DFT results

Task: estimate the DFT-r2SCAN result for tetragonal Co2 Cs2 K4 O5 [P42/mnm].
Answer: calculated gap between filled and empty bands at the mesh's k-points, which can be wider than the band gap (0 if under 0.1 eV) 1.50 eV